Simulation summary

Formula, Symmetry, Functional, Remark, Magnetic moment per atom [Bohr magnetons per atom], lab value
HfTiMn4, R3m, r²SCAN, -, 0.67, -
SrMoSiO6, P2/c, r²SCAN, -, 0.00, -
Al1 In1 S1 Se2, No. 62, r²SCAN+rVV10, -, 0.00, -
K1 Mg1 Sb1, No. 129, HSEsol, -, 0.00, -
Fe17 O32 Rb13, No. 146, r²SCAN+U, -, 0.05, -
Cr3 Na1 O8, No. 12, r²SCAN+U, -, 0.00, -
As3 Hf5 Ta1, No. 58, r²SCAN, -, 0.00, -
Al2 Ge1 Si1 Te6, No. 1, r²SCAN+rVV10, -, 0.00, -
Al5 Ni6 Zr2, No. 200, r²SCAN, -, 0.00, -
Ba2 Hf1 O6 Pd1, No. 225, r²SCAN, -, 0.00, -
K2ReCl2F4, Pnma, r²SCAN, -, 0.00, -
Ge1 In1 O6 Sb1, No. 149, r²SCAN, -, 0.00, -
B2 FeCo, Pm-3m, r²SCAN, -, 2.41, saturation moment per atom 2.42 μB (ordered alloy)
B1 Y4, No. 59, r²SCAN, the magnetic order is undecided, 0.39, -
Al3 Ni2 O12 Y3, No. 230, r²SCAN, -, 0.30, -
As1 Au1 C1, No. 2, r²SCAN+rVV10, -, 0.00, -
Ga1 Li5 S4, No. 111, r²SCANh, -, 0.00, -
Ga3 Pt1 Sc4, No. 38, revTPSS, -, 0.00, -
Cu1 O3 Sn2, No. 11, r²SCAN+rVV10, -, 0.00, -
double perovskite Ca2FeOsO6, No. 14, r²SCAN+U, -, 0.20, -
BiIrS3, Pnma, r²SCAN+rVV10, -, 0.00, -
Nb1 O5 V1, No. 84, r²SCAN, -, 0.00, -
As1 Cu1 Fe1 I1, No. 4, r²SCAN+rVV10, -, 0.00, -
Co1 Ni1, No. 62, GGA-PBEsol, -, 1.17, "Co1 Ni1 (Fm-3m): saturation moment per atom 1.2 μB (extrapolated to 0 K and infinite field, magnetic induction)"
MgMo2CN2, R-3m, r²SCAN, -, 0.00, -
Be4 Li1 N3, No. 63, r²SCAN, -, 0.00, -
NiW2O6, Immm, r²SCAN+U, -, 0.00, -
Hf6 Sb2 W1, No. 189, r²SCAN, -, 0.00, -
Ba2SnO3, P-3, r²SCAN, -, 0.00, -
Al3 Fe1 Ni2, No. 164, r²SCAN, -, 0.00, -
Ge3 K1 N3, No. 14, r²SCAN, -, 0.00, -
TiOs3O8, P2, GGA-PBEsol, -, 0.00, -